Calculated properties

## Fe2InO4 (C2/m)
r2SCAN+U results
volume scaling exponent of the magnetic moment: 0.08
bulk modulus: 171 GPa